When LiInO2 (I41/amd) (-3.6% biaxial strain in the (001) plane, other dimensions held) is calculated with PBE+D3, the strain energy is 32.84 meV atom⁻¹ and the ⟨σ$_{∥}$⟩ (tension positive) is -14.43 GPa.
We ran PET-OMat-S+D3(BJ) (machine-learned potential) on K2Ag2SeTe (P4mm) (+0.8% uniaxial strain along [001]) and found that its strain energy is 0.208 meV atom⁻¹ and its uniaxial stress (tension positive) is 0.305 GPa.
When trigonal Se (P3221) (-2.25% uniaxial strain along [11-20]) is calculated with r²SCAN+D3(BJ), the strain energy is 0.589 meV atom⁻¹ and the uniaxial stress (tension positive) is -0.279 GPa.
We ran PET-MAD-S 1.6 (machine-learned potential) on cubic strontium titanate ((111) biaxial strain, ε = -3%) and found that its strain energy is 25.90 meV atom⁻¹ and its ⟨σ$_{∥}$⟩ (tension positive) is -12.05 GPa.
We ran PBEsol on Mg$_{2}$SO (P4/mmm, tetragonal) ((001) biaxial strain, ε = -0.5%) and found that its strain energy is 0.531 meV atom⁻¹ and its ⟨σ$_{∥}$⟩ (tension positive) is -1.125 GPa.
When Fe$_{3}$Li$_{3}$TeO$_{8}$ (R$\bar{3}$m, rhombohedral) (uniaxially strained by +0.8% along [0001]) is calculated with CHGNet 0.3.0 (machine-learned potential), the strain energy is 0.130 meV atom⁻¹ and the uniaxial stress (tension positive) is 0.496 GPa.
When Mg2SiO4 (Fd-3m) (+5.4% shear strain between [001] and [110]) is calculated with MACE-MPA-0 (machine-learned potential), the strain energy is 10.78 meV atom⁻¹ and the shear stress is 6.557 GPa.
We ran SevenNet-0 (machine-learned potential) on W2MoCo (Fm-3m) (+1.6% uniaxial strain along [111]) and found that its strain energy is 1.237 meV atom⁻¹ and its uniaxial stress (tension positive) is 1.694 GPa.
When ordered W$_{0.75}$Mo$_{0.25}$C (Imm2, orthorhombic) (uniaxially strained by +0.75% along [100]) is calculated with MACE-MPA-0 (machine-learned potential), the strain energy is 1.075 meV atom⁻¹ and the uniaxial stress (tension positive) is 4.446 GPa.
When Si$_{6}$C$_{5}$Ge (Cm, monoclinic) ((001) biaxial strain, ε = -0.5%) is calculated with PET-OMAD-S (machine-learned potential), the strain energy is 0.797 meV atom⁻¹ and the ⟨σ$_{∥}$⟩ (tension positive) is -2.233 GPa.
When ordered Sc$_{0.5}$In$_{0.5}$N (R$\bar{3}$m, rhombohedral) (uniaxially strained by -1.5% along [0001]) is calculated with revPBE (remark: doubtful: it includes the strain energy of another functional's geometry), the strain energy is 8.984 meV atom⁻¹.
When rutile iron(II) fluoride (shear strain of +3.38% between the [110] and [001] directions) is calculated with HSE06 (remark: doubtful: it includes the strain energy of another functional's geometry), the strain energy is 1.616 meV atom⁻¹.
When a 2D form of Hf$_{6}$S$_{10}$TeSe (biaxial strain ε$_{∥}$ = +1%) is calculated with PET-OMat-S (machine-learned potential), the strain energy is 2.167 meV atom⁻¹ and the mean in-plane 2D stress (positive = tensile) is 0.870 N/m.
We ran MACE-MPA-0 (machine-learned potential) on SnGeSi2O8 (Pm) (-2% biaxial strain in the (001) plane) and found that its strain energy is 9.283 meV atom⁻¹ and its ⟨σ$_{∥}$⟩ (tension positive) is -7.896 GPa.
When In3GaN3As (P3m1) (+1.5% shear strain between [0001] and [11-20]) is calculated with GFN1-xTB (tight binding), the strain energy is 0.176 meV atom⁻¹ and the shear stress is 0.219 GPa.
When InScY$_{2}$N$_{4}$ (C2/m, monoclinic) (uniaxially strained by +2.4% along [001]) is calculated with PBEsol, the strain energy is 5.944 meV atom⁻¹ and the uniaxial stress (tension positive) is 5.972 GPa.
When RuHfSr$_{2}$O$_{6}$ (I4/m, tetragonal) (shear strain of +1.12% between the [110] and [001] directions) is calculated with MACE-MPA-0 (machine-learned potential) (remark: doubtful: the cells may differ in a second way, such as a distortion that only some of them made, so their differences needn't come from the stated change), the strain energy is -0.173 meV atom⁻¹ and the shear stress is 0.362 GPa.
We ran LDA on ScGe$_{2}$SbTe$_{5}$ (P3m1, trigonal) ((0001) biaxial strain, ε = +3%) and found that its strain energy is 13.50 meV atom⁻¹ and its ⟨σ$_{∥}$⟩ (tension positive) is 2.474 GPa.
When ordered Sn$_{0.125}$Ge$_{0.125}$Si$_{0.75}$ (Cm, monoclinic) (+1.6% (010) biaxial strain, out-of-plane dimension fixed) is calculated with PET-MAD-S 1.6 (machine-learned potential), the strain energy is 6.361 meV atom⁻¹ and the ⟨σ$_{∥}$⟩ (tension positive) is 2.816 GPa.
We ran PBEsol on VAlSe$_{4}$ (I$\bar{4}$, tetragonal) ((001) biaxial strain, ε = -2.4%) and found that its strain energy is 3.026 meV atom⁻¹ and its ⟨σ$_{∥}$⟩ (tension positive) is -0.768 GPa.
When a 2D form of SnCaO$_{2}$ (biaxial strain ε$_{∥}$ = +1.6%) is calculated with PET-OMat-S+D3(BJ) (machine-learned potential), the strain energy is 3.109 meV atom⁻¹ and the mean in-plane 2D stress (positive = tensile) is 0.758 N/m.
We ran LDA on zirconium tetraiodide (ZrI$_{4}$) (P$\bar{4}$3m, cubic) (+2% (001) biaxial strain, out-of-plane dimension fixed) and found that its strain energy is 1.726 meV atom⁻¹ and its ⟨σ$_{∥}$⟩ (tension positive) is 0.369 GPa.
When NiMgO$_{2}$ (C2/m, monoclinic) ((001) biaxial strain, ε = -0.75%) is calculated with rigid-ion Morse (force field), the strain energy is 1.180 meV atom⁻¹ and the ⟨σ$_{∥}$⟩ (tension positive) is -2.765 GPa.
When ScGaAlN3 (I4mm) (-1% biaxial strain in the (001) plane) is calculated with CHGNet 0.3.0+D3(BJ) (machine-learned potential), the strain energy is 1.303 meV atom⁻¹ and the ⟨σ$_{∥}$⟩ (tension positive) is -2.395 GPa.
We ran PET-MAD-S 1.6 (machine-learned potential) on Ge5Si3 (P3m1) (+2.4% uniaxial strain along [1-100]) and found that its strain energy is 4.492 meV atom⁻¹ and its uniaxial stress (tension positive) is 2.782 GPa.
We ran PET-OMat-S (machine-learned potential) on Ir$_{3}$Mn (Cmcm, orthorhombic) ((001) biaxial strain, ε = +2%) and found that its strain energy is 10.32 meV atom⁻¹ and its ⟨σ$_{∥}$⟩ (tension positive) is 6.132 GPa.
We ran PET-MAD-S 1.6 (machine-learned potential) on Sn$_{2}$Ag$_{3}$Pd$_{3}$ (Pmm2, orthorhombic) ((100) biaxial strain, ε = -0.8%) and found that its strain energy is 1.166 meV atom⁻¹ and its ⟨σ$_{∥}$⟩ (tension positive) is -1.316 GPa.
We ran SevenNet-0 (machine-learned potential) on Zn$_{2}$MgO$_{3}$ (P$\bar{3}$m1, trigonal) ((0001) biaxial strain, ε = +3%) and found that its strain energy is 16.25 meV atom⁻¹ and its ⟨σ$_{∥}$⟩ (tension positive) is 8.560 GPa.
We ran SevenNet-0 (machine-learned potential) on GaIn$_{2}$SbAs$_{2}$ (P3m1, trigonal) (uniaxially strained by +0.8% along [0001]) and found that its strain energy is 0.316 meV atom⁻¹ and its uniaxial stress (tension positive) is 0.425 GPa.
We ran PBEsol on a sheet of Sb2SeTe2 (-1% biaxial strain in its plane) and found that its strain energy is 1.922 meV atom⁻¹ and its mean in-plane 2D stress (positive = tensile) is -0.875 N/m.
We ran PET-OMat-S (machine-learned potential) on Si$_{8}$C$_{7}$Ge (Pm, monoclinic) (+2.25% uniaxial deformation along [001], cell otherwise fixed) and found that its strain energy is 6.261 meV atom⁻¹ and its uniaxial stress (tension positive) is 7.546 GPa.
When NiCo$_{2}$RuSi$_{8}$ (Cmmm, orthorhombic) ((001) biaxial strain, ε = +1%) is calculated with GFN1-xTB (tight binding) (remark: doubtful: it relaxed to a cell whose proportions differ from the given one's by over 8%), the strain energy is 1.450 meV atom⁻¹ and the ⟨σ$_{∥}$⟩ (tension positive) is 1.505 GPa.